{"compound": "TaNiGa", "space_group": "F-43m", "system": "(110) slab, top layer half a plane of TaNiGa, then TaNiGa, from the bulk band edges", "method": "HSE", "EA [eV]": 4.1}
{"compound": "La3NbO7", "space_group": "C2221", "system": "(001) slab, top layer O, then O and LaNb, from the bulk band edges", "method": "r²SCAN", "EA [eV]": 2.5}
{"compound": "patronite vanadium tetrasulphide", "space_group": "C2/c", "system": "(11-1) slab, top layer 2 S, then S, from the bulk band edges", "method": "r²SCAN+rVV10", "EA [eV]": 3.9}
{"compound": "Cs4PbO3", "space_group": "P21", "system": "(001) slab, top layer O, then Cs, from the bulk band edges", "method": "r²SCAN+rVV10", "EA [eV]": 0.2}
{"compound": "KYO2", "space_group": "R-3m", "system": "(0001) slab, top layer half a plane of K, then O, from the bulk band edges", "method": "r²SCAN", "remark": "The ionisation energy lies outside the usual range, so it may be wrong", "EA [eV]": -3.0}
{"compound": "Ge7Si9", "space_group": "Pm", "system": "(001) surface, ending in Ge2Si2 over GeSi3, Ge3Si, GeSi3, Ge2Si2 and GeSi3, from the bulk band edges", "method": "r²SCAN", "EA [eV]": 4.4}
{"compound": "Na2AgAs", "space_group": "Cmcm", "system": "(110) surface, ending in Na over As, from the bulk band edges", "method": "r²SCAN", "EA [eV]": 2.1}
{"compound": "BaCa2Ge3O9", "space_group": "P-1", "system": "(001) surface, ending in O over 2 O, from the bulk band edges", "method": "HSE", "EA [eV]": 1.6}
{"compound": "BaCrP2O7", "space_group": "P-1", "system": "(001) slab, top layer BaO, then PO2, from the bulk band edges", "method": "r²SCAN+U", "EA [eV]": 1.3}
{"compound": "Mg5ZnO6", "space_group": "C2/m", "system": "(10-1) slab, top layer Mg5ZnO6, then Mg5ZnO6, from the bulk band edges", "method": "HSE", "EA [eV]": 0.4}
{"compound": "MgZnSe2", "space_group": "Pmn21", "system": "(110) surface, ending in MgZnSe2 over MgZnSe2, from the bulk band edges", "method": "HSE", "EA [eV]": 3.6}
{"compound": "chalcopyrite MgSnAs2", "space_group": "I-42d", "system": "(001) slab, top layer half a plane of As, then MgSn, from the bulk band edges", "method": "HSE", "EA [eV]": 4.2}
{"compound": "Sr3Cu2Fe2O5S2", "space_group": "I4/mmm", "system": "(101) slab, top layer FeO, then O, from the bulk band edges", "method": "HSE", "EA [eV]": 2.8}
{"compound": "rubidium calcium tribromide", "space_group": "Pnma", "system": "(010) slab, top layer Br, then Ca, from the bulk band edges", "method": "r²SCAN+rVV10", "EA [eV]": 1.6}
{"compound": "SrRh2O4", "space_group": "Pmmn", "system": "(011) surface, ending in half a plane of O over Sr, from the bulk band edges", "method": "r²SCAN", "EA [eV]": 2.8}
{"compound": "TiO(SO4)·H2O", "space_group": "P212121", "system": "(010) slab, top layer O, then Ti, O, O, O, OSH2, O, O, OSH2, O, O, O, Ti, O, O, Ti, O, O, O and OSH2, from the bulk band edges", "method": "HSE", "EA [eV]": 5.5}